{"compound": "1,3-cyclohexadiene on the Mo(110) surface", "system": "chd: 1,3-cyclohexadiene", "method": "r2SCAN+rVV10//rev-vdW-DF2", "remark": "the same calculation in rev-vdW-DF2 missed its lab check on binding energies", "harmonic ΔG_ads at 200 °C, 10 Pa [eV]": -1.76, "harmonic ΔG_ads at 300 °C, 10 Pa [eV]": -1.48, "harmonic ΔG_ads at 400 °C, 10 Pa [eV]": -1.19}
{"compound": "cymene adsorbed on Ru(0001)", "system": "cymene: p-cymene", "method": "rev-vdW-DF2", "remark": "this method missed its lab check on binding energies", "harmonic ΔG_ads at 200 °C, 10 Pa [eV]": -1.32, "harmonic ΔG_ads at 300 °C, 10 Pa [eV]": -1.00, "harmonic ΔG_ads at 400 °C, 10 Pa [eV]": -0.69}
{"compound": "AlH2[CH3C(NCH3)2] adsorbate on the (111) facet of Rh", "system": "Me-amd: N,N'-dimethylacetamidinate", "method": "RPBE//rev-vdW-DF2", "remark": "the same calculation in rev-vdW-DF2 missed its lab check on binding energies; a bond is so stretched that an adsorbate may be little more than its pieces; some starts fell apart, so it may be short-lived", "harmonic ΔG_ads at 200 °C, 10 Pa [eV]": -1.34, "harmonic ΔG_ads at 300 °C, 10 Pa [eV]": -1.08, "harmonic ΔG_ads at 400 °C, 10 Pa [eV]": -0.83}
{"compound": "Mo(C6H6)2 adsorbate on the silicon-terminated (112) face of tetragonal-phase MoSi2", "method": "optB88-vdW//rev-vdW-DF2", "remark": "the same calculation in rev-vdW-DF2 missed its lab check on binding energies", "harmonic ΔG_ads at 200 °C, 10 Pa [eV]": 0.17, "harmonic ΔG_ads at 300 °C, 10 Pa [eV]": 0.43, "harmonic ΔG_ads at 400 °C, 10 Pa [eV]": 0.68}
{"compound": "CH3CH(CH3)OH on the Si-terminated (111) surface of C54-phase TiSi2", "method": "rev-vdW-DF2", "remark": "this method missed its lab check on binding energies", "harmonic ΔG_ads at 200 °C, 10 Pa [eV]": 0.64, "harmonic ΔG_ads at 300 °C, 10 Pa [eV]": 0.88, "harmonic ΔG_ads at 400 °C, 10 Pa [eV]": 1.12}
{"compound": "Ir(111) with adsorbed IrCl3", "method": "optB88-vdW//rev-vdW-DF2", "remark": "the same calculation in rev-vdW-DF2 missed its lab check on binding energies", "harmonic ΔG_ads at 200 °C, 10 Pa [eV]": -3.09, "harmonic ΔG_ads at 300 °C, 10 Pa [eV]": -2.79, "harmonic ΔG_ads at 400 °C, 10 Pa [eV]": -2.50}
{"compound": "CH3CCH on the Si-terminated (10-12) surface of TaSi2", "method": "rev-vdW-DF2", "remark": "this method missed its lab check on binding energies", "harmonic ΔG_ads at 200 °C, 10 Pa [eV]": -1.15, "harmonic ΔG_ads at 300 °C, 10 Pa [eV]": -0.87, "harmonic ΔG_ads at 400 °C, 10 Pa [eV]": -0.60}
{"compound": "Al(CH3CH(CH2)CH3)2(EtCp) adsorbed on Al/Ir-terminated IrAl(110)", "method": "rev-vdW-DF2", "remark": "this method missed its lab check on binding energies", "harmonic ΔG_ads at 200 °C, 10 Pa [eV]": -1.68, "harmonic ΔG_ads at 300 °C, 10 Pa [eV]": -1.32, "harmonic ΔG_ads at 400 °C, 10 Pa [eV]": -0.96}